Simulation summary

| Formula | Space group | Case | experimental value | Method | net spin moment [μB/atom] |
|---|---|---|---|---|---|
| K2Co2Ge2O7 | Ama2 | - | - | PBE+U | 0.00 |
| FePtSb | P6̄2m | - | - | LAK | 0.98 |
| ScCrH₂ | Pmmm | at the lattice parameters of ScVH₂ | - | PBEsol | 0.47 |
| MnFeCo₂Ni₄ | Pmm2 | - | - | PBE | 1.45 |
| CrTi₅ZrN₇ | I4mm | shear strain of +2.4% between the [001] and [100] directions | - | r²SCAN | 0.17 |
| B2 NiMn | Pm3̄m | - | - | revPBE | 2.16 |
| ScVAs3I3 | Pm | -2.4% biaxial strain in the (001) plane | - | PBE+D3(BJ) | 0.28 |
| Sr3CoIrO6 | R-3c | +3% biaxial strain in the (0001) plane | - | PBEsol | 0.36 |
| wüstite (iron monoxide) | - | ε_[111] = +4.5%, uniaxial | - | r²SCAN | 2.00 |
| MnB₂ (manganese diboride) | P6/mmm | (0001) plane strained biaxially by +0.75% | unstrained MnB2 (AlB2 type, P6/mmm): saturation moment per atom 0.0833 μB (bulk magnetic measurements) | PBEsol | 0.00 |
| NaLiCoO₂ | P2₁/c | - | - | r²SCAN | 0.00 |
| Fe₃CoB₄ | Pm | ε_[010] = +3%, uniaxial | - | PBE | 0.41 |
| Fe₂OS | P6̄m2 | under 10 GPa pressure | - | LAK | 1.97 |
| CuCo₆Ni₅ | P3m1 | - | - | r²SCAN | 1.20 |
| Na₂CuF₄ | P2₁/c | - | - | r²SCAN+D3(BJ) | 0.14 |
| CoZn₂O₃ | Cm | - | - | r²SCAN | 0.00 |